rhombohedral TlLuS2(11-20) slab (space group R-3m, No. 166), 5.8 Å film by r2SCAN meta-GGA => ionization potential 4.5 eV
MoWS3Se, 2D sheet by TM (remark: doubtful) => ionization potential 5.5 eV
tetragonal BiMgRb(1 0 0) slab (space group P4/nmm, No. 129), 4.9 Å film by HSE06 hybrid DFT => ionization potential 3.1 eV
CuGaSTe (space group Cc), (010) surface, 12.0 Å film by GGA-PBEsol => ionization potential 5.1 eV
cubic HgSr2Ge(1 1 0) slab (space group Fm-3m, No. 225), 10.9 Å film by HSEsol+SOC => ionization potential 3.0 eV
Mg2CuAs2O8 (space group P-1), (001) surface, 12.4 Å film by HSE06 hybrid DFT => ionization potential 8.8 eV
monoclinic lanthanum diarsenide(0 0 1) slab (space group P2_1/c, No. 14), 20.3 Å film by HISS+SOC => ionization potential 3.9 eV
tetragonal PbIn2F4 (space group I4/mmm, No. 139), 2D sheet, 4 layers by DFT-LDA => ionization potential 4.7 eV
Pb3S2Se (space group P21/m), (010) surface, 8.4 Å film by HSE06 hybrid DFT => ionization potential 5.0 eV
trigonal Ge3SeTe2(11-20) slab (space group P3m1, No. 156), 10.2 Å film by LAK => ionization potential 4.9 eV
Sn4HfSSe9, 2D sheet by GGA-PBEsol (remark: doubtful) => ionization potential 5.8 eV
monoclinic W2S3Te (space group C2/m, No. 12), 2D sheet, 1 layer by HSE12s (remark: doubtful) => ionization potential 6.2 eV
Sn2BiSbTe5 (space group Cm), (010) surface, 6.2 Å film by TM => ionization potential 4.5 eV
Tl4InI5, (010) film, about 10 Å thick, with Au for the outermost In by HSE06 hybrid DFT => ionization potential 5.4 eV
tetragonal In2ScYN4(1 0 0) slab (space group I-4m2, No. 119), 7.1 Å film by r2SCAN meta-GGA => ionization potential 4.0 eV
Te2Se, neutral Te vacancy defect (Vac_{Te}) (6-fold site) in a sheet, 48-atom cell by HSE06 hybrid DFT (remark: doubtful: the cells may differ in a second way, such as a distortion that only some of them made, so their differences needn't come from the stated change) => ionization potential 6.0 eV
tetragonal MoCu2Se4 (space group P-42m, No. 111), 2D sheet, 2 layers by optPBE-vdW => ionization potential 5.4 eV
trigonal Al4PAsSb2(11-20) slab (space group P3m1, No. 156), 6.2 Å film by GGA-PBEsol => ionization potential 5.1 eV
trigonal silver indium telluride(11-20) slab (space group P3m1, No. 156), 9.1 Å film by GGA-PBEsol => ionization potential 5.2 eV
alpha-tellurium dioxide(1 0 0) slab (space group P4_12_12, No. 92), 7.3 Å film by GGA-PBEsol => ionization potential 5.8 eV
Ba3Se2Po (space group P-3m1), (10-10) surface, 12.3 Å film by GGA-PBEsol => ionization potential 3.8 eV
CuInS2 (space group Pna21), (010) surface, 11.6 Å film by HSE06 hybrid DFT => ionization potential 5.9 eV [measured: CuInS2 (I-42d): ionisation energy = 5.05 eV]
PbCdSe2 (space group P63mc), (10-10) surface, 11.0 Å film by rSCAN => ionization potential 5.6 eV
Ba2AuP (space group R-3m), (11-20) surface, 9.3 Å film by HSE06 hybrid DFT => ionization potential 3.4 eV